Computed values

According to r2SCAN+rVV10, Sr on Sb's site in stibnite Sb2S3 (Pnma) (on the 4c site with 6 S neighbours at a mean 2.84 Å) has a strontium Bader net charge at a total defect charge of +1 of 1.53 e and a strontium Bader net charge at a total defect charge of -1 of 1.53 e.